With DFT (LDA), we obtain for tetragonal YGaAl2N4 (yttrium gallium aluminum nitride) in P-42m a hole mass (harmonic mean over directions) of 1.592 m_e.

Calculations on GaAlAs2 in P3m1 (P3m1 order with 33% unlike pairs) with DFT-PBEsol yield an energy relative to the P3m1 order with 17% unlike pairs of 1.009 meV/atom.

Calculations on orthorhombic intermetallic Co2PtAl in Pmmm with DFT-PBEsol yield a formation energy of -0.28 eV per atom.

With HSE03, we obtain for cubic Ag3CuI4 (silver copper iodide) in P-43m (ε_biax = +0.8% in the (110) plane) (remark: doubtful: it includes the strain energy of another functional's geometry) an energy relative to the unstrained cell of 0.290 meV/atom.

With PBE0@PBE, we obtain for tetragonal ZrWO5 (zirconium tungsten oxide) in I4mm a theoretical smallest direct gap of 3.865 eV.

With DFT-PBE, we obtain for trigonal CdPtSe2 (cadmium platinum selenide) in P-3m1 (cell parameters taken from MnPtSe2) a mean distance to the nearest neighbour of 2.621 Å and a mean distance from the Cd site to its 8 nearest neighbours of 2.782 Å.

With HSEsol, we obtain for orthorhombic CO2 in C222_1 a theoretical band gap of 9.04 eV.

In experiments on Mo5B2Si (I4/mcm), a = 5.998, c = 11.027 Å (tetragonal) and the density is 8.81 g/cm³ (T2). With DFT-r2SCAN, we obtain for Mo5B2Si in I4/mcm a lattice constant a of 6.021 Å, a lattice constant c of 11.10 Å, a density of 8.742 g/cm³, a mean distance to the nearest neighbour of 2.292 Å, a shortest distance from B to its first shell of neighbours of 2.039 Å and a longest distance from B to its first shell of neighbours of 2.400 Å.

With PET-OMat-S (machine-learned potential), we obtain for cubic intermetallic MgLi in Pm-3m (cell parameters taken from MgAu) (remark: without LO-TO splitting) a highest zone-center phonon frequency of 363 cm⁻¹.

With DFT (LDA), we obtain for orthorhombic intermetallic RuPdZn2 in Pmm2 a theoretical band gap of 0.00 eV.

Experiment gives Ga0.75In0.25Sb (alloy, F-43m) a band gap of 0.5 eV (polycrystal, 300 K, electrical and optical). With AM05, we obtain for tetragonal InGa3Sb4 (indium gallium antimonide) in P-4m2 a theoretical band gap of 0.00 eV.

With DFT-PBEsol, we obtain for tetragonal K2NbO6Sb in P4/mmm a formation energy of -2.08 eV per atom.

With DFT-PBEsol, we obtain for K5CuSb2 in R-3m (remark: doubtful) a hole mass (harmonic mean over directions) of 1.042 m_e.

In experiments on Zr2Ga (I4/mcm), a = 6.712, c = 5.443 Å (CuAl2 type). Calculations on tetragonal intermetallic Zr2Ga in I4/mcm with DFT-PBE yield a lattice constant a of 6.714 Å, a lattice constant c of 5.446 Å, a density of 6.824 g/cm³ and a mean distance to the nearest neighbour of 2.831 Å.

With DFT-r2SCAN, we obtain for orthorhombic Ti3Mo3Si4 (titanium molybdenum silicide) in Amm2 (cell parameters taken from Ti3Mo3Ga4) a density of states within about 0.2 eV of the Fermi level of 0.723 states/eV per atom.

Calculations on CoNi7Al8 in Pmmm (-0.5% biaxial strain in the (001) plane) with DFT-PBE yield a net magnetic moment of 0.04 μB per atom.

With DFT-r2SCAN, we obtain for cubic AlIn3As4 (aluminum indium arsenide) in P-43m (remark: without LO-TO splitting) a highest zone-center phonon frequency of 328 cm⁻¹.

With PBEsol+SOC, we obtain for monoclinic TiIr2PtSi4 (titanium iridium platinum silicide) in Pm (uniaxial [010] strain of -3%) a density of states within about 0.2 eV of the Fermi level of 0.477 states/eV per atom.

With DFT (LDA), we obtain for trigonal Cs2AgCrCl6 (cesium silver chromium chloride) in P-3m1 (uniaxial [11-20] strain of -1%) a theoretical band gap of 1.19 eV.

With DFT-PBEsol, we obtain for rhombohedral CdMg4S5 (cadmium magnesium sulfide) in R3m a density of 2.672 g/cm³, a mean distance to the nearest neighbour of 2.453 Å, a lattice constant a of 4.024 Å, a lattice constant c of 49.19 Å and a mean distance from the Mg site to its 4 nearest neighbours of 2.452 Å.

Calculations on a sheet of MoSeTe with rSCAN (remark: doubtful) yield an ionization potential of 5.79 eV.

With PET-OMAD-S (machine-learned potential), we obtain for stannite Ag2S4SnZn (ε_biax = +2.4% in the (100) plane) a volume of 22.5 Å³ per atom.

Calculations on tetragonal CaZrO3 (calcium zirconium oxide) in P4mm (cell parameters taken from PbZrO3) with DFT-r2SCAN yield a mean electron effective mass of 0.67 electron masses.

Calculations on orthorhombic ZnNiCd2F8 (zinc nickel cadmium fluoride) in Immm with PET-OMat-S (machine-learned potential) (remark: without LO-TO splitting) yield a highest zone-center phonon frequency of 469 cm⁻¹.